r²SCAN predicts that La2MnAuC (P4/mmm) has a zz component of the Au electric-field-gradient tensor in its principal axis system of 7.02 ×10²¹ V/m², a (V_xx − V_yy)/V_zz at the Au site of 0.00, an absolute value of eQV_zz/h at the gold nucleus of 92.8 MHz and an Au NQR frequency ν_NQR (highest line) of 46.4 MHz.
r²SCAN with spin–orbit coupling gives HfMnAl (Imma, #74) an orbital contribution to the Mn magnetic moment with spins oriented along [0 1 −0.53] of -0.015 μB and an orbital contribution to the Mn magnetic moment with spins oriented along [0 1 0.96] of -0.025 μB.
r²SCAN with spin–orbit coupling predicts that Ni5Pt2 (C2/m, #12) has an orbital contribution to the Pt magnetic moment with spins oriented along [1 0 −0.64] of 0.103 μB and an orbital contribution to the Pt magnetic moment with spins oriented along [0.41 0 1] of 0.100 μB.
r²SCAN predicts that CuInO(PO4) (Pnma) (at 300 K) has a κ_L,c of 4.0 W/(m·K).
r²SCAN+U gives Na3Co2PdO6 (C2, #5) a net spin moment of 0.0 μB per atom.
r²SCAN with HSE06 band edges gives a niobium substitutional on titanium (Nb(Ti)) in Ti2O(PO4)2 (P-1, #2) (Wyckoff 2i, x = 0.28, y = 0.77, z = 0.15, growth conditions giving the defect its lowest formation energy) (remark: further charges may be stable) a defect formation energy with E_F halfway between the VBM and CBM of -0.78 eV.
r²SCAN with spin–orbit coupling gives KZn4P3 (R-3m) (remark: The undoped crystal's own electrons and holes change the coefficient by 10 μV/K or more up to 10¹⁸ per cm³ at 600 K and up to 10¹⁹ at 900 K, and the second set's often at heavier doping and lower temperature too. Those values, of which some even have their sign reversed, hang on the gap, and on giving electrons and holes the same relaxation time. r2SCAN usually makes a gap too narrow. HSE06 gives these bands a gap of 1.17 eV) an intrinsic Seebeck coefficient at 900 K with DOS scattering of 2 μV/K.
r²SCAN with HSE06 band edges gives interstitial fluorine (F(i)) in ThNF (thorium nitride fluoride) (R-3m, #166) a (0/-) level's depth below the conduction band minimum of 3.24 eV.
r²SCAN with spin–orbit coupling gives Ti3V2As3 (P6_3/mcm, #193) a magnetocrystalline anisotropy constant of 0.0027 MJ/m³ and a magnetic anisotropy energy (MAE) of 0.0004 meV per magnetic atom.
r²SCAN with spin–orbit coupling predicts that electrons as charge carriers in AgAuTeSe3 (P2_1/m, #11) (remark: The undoped crystal's own electrons and holes change the coefficient by 10 μV/K or more up to 10¹⁹ per cm³ at 300 K, up to 10²⁰ at 600 K and up to 10²⁰ at 900 K, and the second set's often at heavier doping and lower temperature too. Those values, of which some even have their sign reversed, hang on the overlap, and on giving electrons and holes the same relaxation time. r2SCAN can close a real gap. HSE06 gives these bands a gap of 0.28 eV) has a maximum power factor per unit relaxation time (PF/τ) at 300 K of 10 ×10¹⁰ W/(m K² s), a maximum power factor per unit relaxation time (PF/τ) at 600 K of 28 ×10¹⁰ W/(m K² s) and a maximum power factor per unit relaxation time (PF/τ) at 900 K of 44 ×10¹⁰ W/(m K² s).
r²SCAN gives Na3POS3 (sodium trithiophosphate) (Cmc2_1, #36) (T = 300 K) a percent of heat-carrying phonon scattering due to four-phonon processes of 16 and a percentage of lattice thermal conductivity from wave-like tunnelling of 21.
r²SCAN gives ScMg2ZrAg2Au2 (P-4m2) a zz component of the Au electric-field-gradient tensor in its principal axis system of -2.57 ×10²¹ V/m² and a (V_xx − V_yy)/V_zz at the Au site of 0.48.